Computed values

Crystal  Space group  Functional  Remark  Result
CoNiAs (cobalt nickel arsenide)  P4/nmm, #129  HSE  doubtful: the average over energy may be far from the value at the Fermi level itself, and can even change the other way  mean density of states in a window of roughly ±0.4 eV centred on E_F 0.220 states/eV per atom
intermetallic Mo₄IrRh₃  I4/mmm, #139  revTPSS  -  mean density of states in a window of roughly ±0.4 eV centred on E_F 0.629 states/eV per atom
Co₂Ni₄AlGe₅ (cobalt nickel aluminum germanide)  I4/mmm, #139  LDA+SOC  -  mean density of states in a window of roughly ±0.4 eV centred on E_F 0.587 states/eV per atom; largest single-site spin moment (m_max) 0.315 μ_B; largest orbital moment magnitude on any atom 0.025 μ_B
Ag₂BrI₃  Pm, #6  v2-sregTM  -  mean density of states in a window of roughly ±0.4 eV centred on E_F 0.565 states/eV per atom
Nb2Mo3Si  Cmmm  TPSS  -  mean density of states in a window of roughly ±0.4 eV centred on E_F 0.756 states/eV per atom
GaAl₃N₃As  Pm, #6  rMS-RPBEl  -  mean density of states in a window of roughly ±0.4 eV centred on E_F 0.060 states/eV per atom
intermetallic YNiAl₂  P4/mmm, #123  HSE12s  -  mean density of states in a window of roughly ±0.4 eV centred on E_F 0.505 states/eV per atom
intermetallic ScTi₅  P-62m, #189  AM05  -  mean density of states in a window of roughly ±0.4 eV centred on E_F 1.224 states/eV per atom
Au₃Sn₆Bi₂Sb (gold tin bismuth antimonide)  C2/m, #12  r²SCAN  -  mean density of states in a window of roughly ±0.4 eV centred on E_F 0.463 states/eV per atom; highest Gamma-point phonon wavenumber of the calculated cell 122.8 cm⁻¹; formation energy referenced to the R-3m phases of AuSn₂Sb and AuSn₂Bi 0.814 meV per atom
B1-molybdenum mononitride  Fm-3m, #225  r²SCAN  -  mean density of states in a window of roughly ±0.4 eV centred on E_F 0.824 states/eV per atom; highest Gamma-point phonon wavenumber of the calculated cell 378.0 cm⁻¹
intermetallic HfZrMoNi  P4mm, #99  r²SCAN  -  mean density of states in a window of roughly ±0.4 eV centred on E_F 0.810 states/eV per atom
NbS (niobium monosulfide)  Cmcm, #63  HSE  -  mean density of states in a window of roughly ±0.4 eV centred on E_F 0.511 states/eV per atom
Sr₃AlO (strontium aluminum oxide)  Pm-3m, #221  PBEsol+SOC  -  mean density of states in a window of roughly ±0.4 eV centred on E_F 0.705 states/eV per atom
intermetallic LaScGa₂  Cmmm, #65  r²SCAN  -  mean density of states in a window of roughly ±0.4 eV centred on E_F 0.581 states/eV per atom
Mg2PdZn  Immm  HSE  -  mean density of states in a window of roughly ±0.4 eV centred on E_F 0.256 states/eV per atom
Ba7CaCd2  P1  HISS  -  mean density of states in a window of roughly ±0.4 eV centred on E_F 1.068 states/eV per atom; formation energy referenced to the I4/m phases of Ca₄Cd and Ba₄Cd 7.909 meV per atom